YbRu2Si2 (#139); r²SCAN; density of states at the Fermi level 1.16 per eV per atom
MgCu4As2 (#136); r²SCAN; density of states at the Fermi level 0.16 per eV per atom
Pd3Cu2Zn (#164); r²SCAN; density of states at the Fermi level 0.20 per eV per atom
CaNi2Al8 (#55); r²SCAN; density of states at the Fermi level 0.31 per eV per atom